Computed values

Q: What does RPBE ΔSCF on r²SCAN+rVV10 geometries give for a surface Si atom (bonded to 4 Ni and Si, and to C of the adsorbate; 0.1 Å above the adsorbate-free surface's top heavy atom) beside intact adsorbed Pt(MeCp)Me3 on bare Pnma-NiSi(010) (shortest cell edge along b) (surface coverage 0.89 nm⁻²) (remark: its lab check passed, but had no case like this; the thin slab distorts; the surface is metastable, as it has a lower form; partly dissociated, with a bond stretched by over 18%; at best metastable, as a reacted form is lower)?
A: The binding energy E_b of the silicon 2p3/2 level with respect to the Fermi energy after calibration to one experimental line is 99.55 eV and the Si 2p3/2 chemical shift referenced to the substrate's own Si 2p3/2 line is -0.13 eV.

Q: What does PBEsol ΔSCF on r²SCAN+rVV10 geometries give for a surface Si atom (bonded to Cl and 2 Si, and to C of the adsorbate; 1.8 Å below the adsorbate-free surface's top heavy atom) beside reacted CF3COOH (inserted into a surface Si-Si bond) on Cl-terminated Si(100)-(2×1) (one Cl per dimer atom) (surface coverage 0.85 nm⁻²) (remark: other products may be lower)?
A: The E_B(Si 2p3/2) (adsorbate-free surface E_vac = 0, calibrated to one experimental line) is 106.00 eV and the Si 2p3/2 chemical shift referenced to the substrate's own Si 2p3/2 line is 1.00 eV.

Task: estimate the HSE06 ΔSCF on r²SCAN+rVV10 geometries result for a surface Si atom (bonded to 4 O, and to N of the adsorbate; 1.5 Å below the adsorbate-free surface's top heavy atom) beside intact adsorbed pyridine on dried a-SiO2 slab with a free OH coverage of 1.4 nm⁻² and strained Si exposed at the surface (surface coverage 0.69 nm⁻²) (remark: its lab check passed, but had no case like this; one small patch, and a learned potential made the glass; the surface is metastable, as it has a lower form).
Answer: E_B(Si 2p3/2) (adsorbate-free surface E_vac = 0, calibrated to one experimental line) 109.18 eV and Si 2p3/2 chemical shift referenced to the substrate's own Si 2p3/2 line 0.32 eV

Task: estimate the PBEsol ΔSCF on r²SCAN+rVV10 geometries result for a surface Si atom (bonded to 3 Co and Si, and to N of the adsorbate; 0.1 Å above the adsorbate-free surface's top heavy atom) beside intact adsorbed HfCp(NMe2)3 on clean CoSi2(111) with the surface stacking sequence Si/Co/Si (surface coverage 0.91 nm⁻²) (remark: its lab check passed, but had no case like this).
Answer: binding energy E_b of the silicon 2p3/2 level with respect to the Fermi energy after calibration to one experimental line 99.56 eV and Si 2p3/2 chemical shift referenced to the substrate's own Si 2p3/2 line -0.02 eV

Task: estimate the PBEsol ΔSCF on r²SCAN+rVV10 geometries result for a Si atom (bonded to H and 3 N) of intact adsorbed SiH(NMe2)3 on clean AlN(10-10) slab (surface coverage 1.08 nm⁻²) (remark: its lab check passed, but had no case like this; at best metastable, as a reacted form is lower).
Answer: E_B(Si 2p3/2) (adsorbate-free surface E_vac = 0, calibrated to one experimental line) 107.43 eV

Q: What does r²SCAN ΔSCF on r²SCAN+rVV10 geometries give for a Si atom (bonded to 3 Cl and Si) of intact adsorbed Si2Cl6 on amorphous Al2O3 surface at a coverage of 7.2 OH per nm² (surface coverage 0.90 nm⁻²) (remark: its lab check passed, but had no case like this; one small patch, and a learned potential made the glass; the surface is metastable, as it has a lower form; a bond of the surface opens)?
A: The E_B(Si 2p3/2) (adsorbate-free surface E_vac = 0, calibrated to one experimental line) is 107.61 eV.

Q: What does r²SCAN ΔSCF on r²SCAN+rVV10 geometries give for a Si atom (in SiH3; bonded to 3 H, and to 2 Ni of the surface) of reacted SiH3Cl (split into SiH3 (on Ni) and Cl (on Al and Ni)) on clean NiAl(110) slab (surface coverage 1.08 nm⁻²) (remark: its lab check passed, but had no case like this; other products may be lower)?
A: The binding energy E_b of the silicon 2p3/2 level with respect to the Fermi energy after calibration to one experimental line is 99.67 eV.

Q: What does r²SCAN ΔSCF on r²SCAN+rVV10 geometries give for a surface Si atom (bonded to 4 Ti, and to 2 C and W of the adsorbate; 0.2 Å above the adsorbate-free surface's top heavy atom) beside intact adsorbed W(CO)6 on clean C54 TiSi2(001) surface (surface coverage 0.64 nm⁻²) (remark: its lab check passed, but had no case like this; the thin slab distorts; the surface is metastable, as it has a lower form; at best metastable, as a reacted form is lower)?
A: The binding energy E_b of the silicon 2p3/2 level with respect to the Fermi energy after calibration to one experimental line is 99.74 eV, the Si 2p3/2 chemical shift referenced to the substrate's own Si 2p3/2 line is 0.76 eV, the initial-state Si 2p3/2 chemical shift referenced to the substrate signal is 0.62 eV and the final-state component of the Si 2p3/2 CLS (referenced to the substrate line) is 0.14 eV.

Q: What does r²SCAN ΔSCF on r²SCAN+rVV10 geometries give for a surface Si atom (bonded to 3 N, and to F of the adsorbate; 2.3 Å below the adsorbate-free surface's top heavy atom) beside reacted SiF4 (split into F3Si (on N) and F (on Si)) on amorphous Si3N4 slab terminated by NH2 (4.3 nm⁻²) and NH (4.3 nm⁻²) (surface coverage 0.86 nm⁻²) (remark: its lab check passed, but had no case like this; one small patch, and a learned potential made the glass; the surface is metastable, as it has a lower form; other products may be lower)?
A: The E_B(Si 2p3/2) (adsorbate-free surface E_vac = 0, calibrated to one experimental line) is 105.62 eV, the Si 2p3/2 chemical shift referenced to the substrate's own Si 2p3/2 line is 0.39 eV, the initial-state Si 2p3/2 chemical shift referenced to the substrate signal is 0.07 eV and the final-state component of the Si 2p3/2 CLS (referenced to the substrate line) is 0.32 eV.